{"formula": "elementary step HCOOH* → HCOO* + H* on (CH3)3CN-covered Mo(110) with 1.7 preadsorbed (CH3)3CN per nm²", "case": "slab cell with a surface area of 1.75 nm²", "xc": "harmonic transition-state theory on r²SCAN+rVV10//rev-vdW-DF2", "remark": "the same calculation in rev-vdW-DF2 missed its lab check on clean surfaces' barriers; further bonds break past the saddle", "decadic logarithm of the forward rate coefficient in s⁻¹ at 200 °C": 10.2, "decadic logarithm of the forward rate coefficient in s⁻¹ at 300 °C": 10.7, "decadic logarithm of the forward rate coefficient in s⁻¹ at 400 °C": 11.1, "log₁₀(k_−1/s⁻¹), reverse step, per site with θ = 1 for each reacting adsorbate, T = 300 °C": -2.4}